Computed values

Crystal & Space group & Case & Theory & Enthalpy of solution of Te substituting for C [eV] & Enthalpy of solution of Te substituting for C at the solubility limit [eV] & Change in supercell volume on replacing one carbon atom with tellurium [Å3] \\
\hline
Ti2V3C4 & C2/m, no. 12 & isolated Te solute atom & DFT (r2SCAN) & 5.99 & 6.83 & 21.3 \\